Simulation summary

Compound & Case & Method & Remark & Potential energy (relative to the slab at rest and the projectile far away) [eV] \\
\hline
hydroxylated m-HfO2(-111) (terminal OH 2.3 nm⁻², bridging OH 2.3 nm⁻²) with 4.6 nm⁻² of OH then replaced by F & one impact of a neutral 25 eV Ar atom, 0° incidence (along the normal), aimed 0.1 Å from the top Hf atom, passing an F 0.6 Å above the top at 1.88 Å and an Hf 0.4 Å below the top at 0.10 Å, slab temperature 0 K, at the time the force on the projectile peaks & HSE06 on r2SCAN geometries & not checked against measurements; one trajectory, not a mean & 20.69 \\